1. Cu monomer on Ru(0001) with a quarter of the first-layer atoms replaced by Zn: PBEsol (remark: the added element's arrangement is assumed) distance to the nearest Ru atom (at the easiest hop's saddle) 2.37 Å, height above the clean surface's outermost atom (at the easiest hop's saddle) 1.71 Å, Bader charge (at the easiest hop's saddle) 0.03 e, magnitude of its Hirshfeld spin moment (at the easiest hop's saddle) 0.00 μB